optB88-vdW gives PtPd4InGe (P4/mmm) a DOS near EF (about ±0.4 eV) of 0.490 states/eV per atom.